First-principles data

Al on Si's site next to interstitial Cr in diamond cubic Si (Fd-3m) (charge 0, spin 5/2, about C3v symmetry, nucleus: Si with 4 Si at 2.32 to 2.36 Å, 4.83 Å from the atom with the most spin, mean of 3 alike) was studied in HSE06, where its site spin magnetisation (Voronoi-cell integration) equals 0.011 electrons, its Ns↑ − Ns↓ in the atom's PAW sphere equals 0.003 electrons and its d-projected spin magnetization within the atom's PAW sphere equals 0.002 electrons. A B_Si-B_C pair in 4H-SiC (4H polytype, charge -1, spin 1/2, on the hexagonal site of Si and the quasi-cubic site of C, about Cs symmetry, nucleus: C with 1 B at 1.70 Å and 3 Si at 1.90 to 1.91 Å, 2.92 Å from the atom with the most spin, mean of 2 alike) was studied in r2SCAN on HSE06 geometries, where its site spin magnetisation (Voronoi-cell integration) equals 0.051 electrons. Within HSE06, Au_Hf in monoclinic HfO₂ (P2₁/c, no. 14) (charge -2, spin 1/2, about C1 symmetry, nucleus: Hf with 7 O at 2.05 to 2.29 Å, 3.04 Å from the atom with the most spin) is found to have a site spin magnetisation (Voronoi-cell integration) of -0.001 electrons and a d-projected spin magnetization within the atom's PAW sphere of -0.001 electrons. A vacancy of O next to a vacancy of O in HfZrO4 (Pc) (polar orthorhombic phase, Hf and Zr in alternate (001) planes, charge -1, spin 1/2, on the O site with 2 Hf and 2 Zr at a mean 2.19 Å and the O site with 2 Hf and 2 Zr at a mean 2.19 Å, about C1 symmetry, nucleus: Hf with 5 O at 2.03 to 2.21 Å, 3.31 Å from the atom with the most spin) was studied in r2SCAN on HSE06 geometries (remark: this charge is never the stable one), where its site spin magnetisation (Voronoi-cell integration) equals 0.064 electrons. Within r2SCAN on HSE06 geometries, a Fᵢ-B_Si pair in alpha-quartz SiO₂ (P3₂21, no. 154) (charge -1, spin 1/2, about C1 symmetry, nucleus: F with 1 Si at 1.64 Å, part of the defect, 2.36 Å from the atom with the most spin) is found to have a site spin magnetisation (Voronoi-cell integration) of 0.004 electrons. Interstitial B in zinc-blende SiGe (F-43m) (an ordered alloy, charge 0, spin 1/2, about Cs symmetry, nucleus: Si with 4 Ge at 2.32 to 2.41 Å, 2.32 Å from the atom with the most spin, mean of 2 alike) was studied in r2SCAN on HSE06 geometries (remark: this charge is never the stable one), where its site spin magnetisation (Voronoi-cell integration) equals 0.033 electrons. C_Si in β-Si₃N₄ (charge -3, spin 1/2, about C1 symmetry, nucleus: Si with 4 N at 1.73 to 1.77 Å, 3.03 Å from the atom with the most spin) was studied in DD-PBE0 on HSE06 geometries (remark: this charge is never the stable one), where its site spin magnetisation (Voronoi-cell integration) equals 0.023 electrons.